Calculated properties

## intragranular diffusion of Zr in bulk Rh
DFT-r2SCAN results
remark: this method missed its lab check
energy of the substitutional Zr above the most stable state of Zr there: 0.00 eV
energy of the pair of substitutional Zr and a vacancy on Rh sites above the most stable state of Zr there: 1.65 eV